formula & space group & system & theory & remark & result \\
\hline
NbMnRuIr & F-43m & (111)-plane biaxial strain: -0.5% & DFT-LDA & - & calculated bandgap 0.00 eV \\
In4GaP5 & R3m & - & rVV10 & doubtful: it includes the strain energy of another functional's geometry & formation enthalpy -0.22 eV/atom \\
In2GaAl2P5 & I-4m2 & strained +0.75% in shear between [110] and [001] & r2SCAN meta-GGA & - & calculated smallest valence-to-conduction band gap at the same k-point 1.840 eV \\
Ti2InAl3 & Cmmm & - & DFT (PBEsol) & - & longitudinal sound speed in the polycrystalline material 6.516 km s⁻¹; transverse acoustic velocity vT in polycrystalline form 3.876 km s⁻¹; θD from the mean sound velocity 500.4 K \\
TaMo4 & I4/m & +3.6% biaxial strain in the (001) plane, other dimensions held & EAM (force field) & without LO-TO splitting & highest phonon wavenumber at q = 0 (without LO–TO splitting) 212 cm^-1 \\
ZnMoS4 & P2/c & - & r2SCAN+rVV10 & - & V/N 20.4 A^3/atom \\
CaAl2Se4 & I-4 & - & PET-OMat-S (machine-learned potential) & without LO-TO splitting & highest phonon wavenumber at q = 0 (without LO–TO splitting) 374 cm^-1 \\
TaRhPtPd & I-4m2 & - & HSE06 hybrid DFT & - & V/N 15.0 A^3/atom \\
tin ditelluride & Fdd2 & cell parameters taken from GeTe2 & r2SCAN meta-GGA & - & mean nearest-neighbor separation 2.793 Å; mean distance between the tin site and the 4 closest atoms 2.992 Å \\
Ta2Se3 & P21/m & (100)-plane biaxial strain: +2.4% & MACE-MPA-0 (machine-learned potential) & without LO-TO splitting & highest phonon wavenumber at q = 0 (without LO–TO splitting) 239 cm^-1 \\
Al2NP & P-4m2 & - & DFT (PBEsol) & without LO-TO splitting & highest phonon wavenumber at q = 0 (without LO–TO splitting) 530 cm^-1 \\
Ag2Cu2InSn & I4mm & cell parameters taken from Pd2Cu2InSn & DFT-LDA & - & calculated bandgap 0.00 eV \\
Ti2ZrVGe2 & P-4m2 & - & DFT-LDA & - & V/N 15.8 A^3/atom \\
Sn2S & P63/mmc & - & DFT (PBEsol) & - & near-Fermi-level density of states (DOS, window half-width ≈ 0.2 eV) 0.387 states/eV per atom \\
RhCuTe4 & P2/m & +0.8% [100] uniaxial strain & HSE06 hybrid DFT & - & calculated bandgap 0.00 eV \\
SrAu2ZnGa & I-4m2 & - & DFT-LDA & - & near-Fermi-level density of states (DOS, window half-width ≈ 0.2 eV) 0.464 states/eV per atom \\